| compound | case | functional | remark | result |
|---|---|---|---|---|
| otherwise H-covered Ge/Si(001)-(2×1) with 1 ML Ge | reaction SiH2* → Si* + H2(g) (elimination from an adsorbed fragment; the group's H leaves with one of its own H atoms) bridging neighbouring atoms of two dimers in one row (Ge and Ge), surface supercell of 2.36 nm² | ωB97M-V//r²SCAN+rVV10 | not checked against measurements | E_rxn to fully separated products 1.40 eV; reaction energy to the adsorbed products, before desorption 1.37 eV; desorption energy E_des (gaseous product) 0.03 eV |
| dehydrated surface of amorphous SiO2 bearing strained, exposed Si centers and 1.4 free OH groups per square nanometer | reaction O-H* + AsH3 → O-AsH2* + H2, 1.45 nm² supercell, gas pressure 10 Pa | transition-state theory on ωB97M-V//r²SCAN+rVV10 | r2SCAN+rVV10 missed its lab check on sticking probabilities; one patch of a glass that a learned potential made; the slab has a lower form; with estimated vibrations | log k (base 10, k in s⁻¹) for the surface reaction from the adsorbed state at 250 °C -12.3 |